Calculated properties

At the DFT-PBEsol level, C5 Ti6 [#12] shows an intrinsic resistivity at 300 K of 15.7 uOhm cm. According to DFT-r2SCAN, Al1 Cu6 Ir1 [#123] has an intrinsic resistivity at 300 K of 7.5 uOhm cm. At the DFT-PBEsol level, Cu4 Mo1 [#87] (lattice parameters set to MoNi₄ values) shows an intrinsic resistivity at 300 K of 42.4 uOhm cm. At the DFT-r2SCAN level, Ag1 Ga2 La1 [#166] shows an intrinsic resistivity at 300 K of 27.1 uOhm cm. According to DFT-PBEsol, As2 La1 Zn2 [#164] has an intrinsic resistivity at 300 K of 43.3 uOhm cm. At the DFT-r2SCAN level, Ag1 Au1 Cu1 In1 [#131] shows an intrinsic resistivity at 300 K of 8.3 uOhm cm. At the DFT-r2SCAN level, C1 Ga1 V2 [#166] shows an intrinsic resistivity at 300 K of 24.6 uOhm cm. According to DFT-PBEsol, Ga1 La1 Zn1 [#12] has an intrinsic resistivity at 300 K of 56.2 uOhm cm.